Within CCSD(T)//ωB97X-D3(BJ), the gas-phase ion-pair formation e⁻ + InMe(NEt2) → InMe⁻ + NEt2⁺ (rearranged) + e⁻ (remark: not checked against measurements) is found to have a thermochemical threshold energy at 0 K of 6.06 eV.
Within HSE06 on r2SCAN geometries, an O atom (bonded to 3 Ga; 3.97 Å from the defect) (the higher in coupling of 2 such) at an O vacancy holding one H (charge -1; as H on metal; the missing O was bonded to 3 Ga; nearest metals Ga at 1.7 Å, Ga at 1.9 Å, Ga at 2.1 Å, Ga at 3.1 Å and Ga at 3.3 Å) in amorphous-phase Ga₂O₃ (remark: such values missed their lab check; a learned potential made the glass; metals trap two of the electrons; includes a lasting rearrangement of the glass) is found to have a quadrupole coupling C_Q of ¹⁷O of 6.01 MHz.
Within r2SCAN ΔSCF on r2SCAN+rVV10 geometries, an O atom (in O2; bonded to O, and to 2 Pt of the surface) of reacted O3 (split into O2 (on Pt) and O (on Pt)) on bare Pt(111) (coverage 0.94 per nm²) (remark: other products may be lower) is found to have a core-level O 1s binding energy (from the Fermi level, calibrated to one measured line) of 531.30 eV.
The band of the Si-O stretch of OH bonded to Ru and Si (one mode per cell) at the reacting site after the step O-H* + Ru(EtCp)(dmpd) → O-Ru(EtCp)* + Hdmpd (dmpd = 2,4-dimethylpentadienyl) on α-cristobalite SiO2(101) with 4.9 single silanols per nm² (1.6 nm² cell) was studied in r2SCAN+rVV10 (remark: such values missed their lab check in r2SCAN+rVV10; the product may have lower forms), where its harmonic wavenumber equals 855 cm-1 and its harmonic wavenumber with D in place of H equals 854 cm-1.
Within ωB97M-V//ωB97X-D3(BJ), the gas-phase dissociation CrCpF⁺ → CrCp⁺ + F (remark: not checked against measurements) is found to have a dissociation energy at 0 K of 4.83 eV.
the oxidation of the Ge–Ge bond in the Ge model cluster GeH(GeH₃)(OH)-GeH₃ by aqueous H₂SO₅ (3 additional explicit water molecules, 1 M preassociated etchant, stepwise oxidation) was studied in ωB97M-V/C-PCM//B3LYP-D4 (remark: this method missed its lab check), where its Gibbs energy of the reactant complex relative to the separated reactants (25 °C) equals 4.4 kJ/mol, its Gibbs energy of the first intermediate relative to the separated reactants (adduct, 25 °C) equals 21.4 kJ/mol, its Gibbs energy of the second intermediate relative to the separated reactants (adduct, 25 °C) equals 28.6 kJ/mol and its Gibbs energy of the product complex relative to the separated reactants (25 °C) equals -376.2 kJ/mol.
Within PBEsol, the band of the O-H stretch of hydrogen-bonded OH bonded to two Hf (the lower in wavenumber of 2 such; one mode per cell) at the reacting site after the step O-H* + MoF6 → O-MoF5* + HF on hydroxylated monoclinic HfO2(-111), with 2.3 terminal OH and 2.3 bridging OH per nm² (1.3 nm² cell) (remark: not checked against measurements; other bonds also changed, which the equation doesn't show; the product may have lower forms; rough, from few k-points) is found to have an infrared intensity (per cell, summed over both in-plane directions) of 2600 km/mol.
Within PBE0-D3(BJ)//ωB97X-D3(BJ), the gas-phase protolysis CrO2Cl2 + N2H4 → CrO2(NH2NH)Cl + HCl (remark: the same calculation in ωB97M-V missed its lab check on activation energies) is found to have an activation enthalpy at 298 K (from separated reactants, singlet path) of 9.6 kJ/mol.
An H atom (neighbours Zn at 1.71 Å (which has 3 O), In at 2.04 Å (4 O), In at 2.13 Å (5 O); nearest O at 2.66 and 2.67 Å) at an O vacancy holding one H (charge -1; as H on metal; the missing O was bonded to 3 In and 2 Zn; nearest metals In at 1.8 Å, Zn at 2.1 Å, In at 2.3 Å, In at 2.8 Å and Zn at 2.9 Å) in amorphous In-Zn-O with In:Zn = 1:2 was studied in LAK on r2SCAN geometries (remark: such values missed their lab check, which had only other elements; a learned potential made the glass; it may ionize in a larger cell; metals trap two of the electrons, and in HSE06 such forms are almost never as stable as charge +1; the sign means little, as η is near 1), where its quadrupole coupling C_Q of ²H equals 0.043 MHz and its field-gradient asymmetry η equals 0.93.
A free-standing 2.43 nm thick (010) film of HfSi₂ (Cmcm) (16-atomic-layer slab, Si-terminated on both sides, unrelaxed spacing of 2.10 Å to the subsurface Hf layer) was studied in r2SCAN (remark: not checked against measurements), where its excess energy over the bulk crystal (0 K, surplus atoms referred to diamond Si) equals 0.163 eV/atom and its excess energy per nominal surface area (0 K, surplus atoms referred to diamond Si) equals 1.96 J/m².
Within DD-r2SCAN, the N–Y complex (N_{O}–Y_{Al}) in sapphire (Al₂O₃) (ground-state configuration in each charge state) (remark: its two charges lie on unlike sites or axes; not checked against measurements) is found to have a transition level above valence band (+1/0) of 2.59 eV, a pressure coefficient of the transition level's height above the valence band (+1/0) of 0 meV/GPa and a pressure coefficient of the transition level's depth below the conduction band (+1/0) of 50 meV/GPa.
Within PBEsol ΔSCF on r2SCAN geometries, B on Si's site next to Sc on Si's site in 4H-SiC (P63mc) (4H polytype, charge 0, on the Si site with 4 C at 1.88 to 1.89 Å, atom: Sc with 5 C at 2.11 to 2.90 Å, part of the defect) (remark: such values missed their lab check, which had only other elements) is found to have a core-level Sc 2p binding-energy shift (relative to Sc on Si's site at charge -1) of 1.28 eV.